Computed values

[r2SCAN+rVV10] clean W(110) surface, reaction [C4H7O]* + HfCl4 → Cl* + [C4H7O]HfCl3* at a full inhibitor layer of butanoic acid (bound by nPrCOOH → C4H7O* + O* + ½ H2; 4.0 per nm²), 1.48 nm² cell: transition-state Bader charge of the reacting W atom = 0.78 e, transition-state Bader charge of the reacting O atom = -1.16 e, transition-state Bader charge of the reacting Hf atom = 2.42 e, transition-state Bader charge of the reacting Cl atom = -0.56 e